Computed values

formula  system  method  nearest nonbonded approach of adsorbate Ru to surface Cl [Å]
RuCp2 adsorbed on β-Si3N4(0001) with 6.0 Cl and 6.0 NH per nm²  0.67 intact molecules per nm²  r²SCAN+rVV10  3.88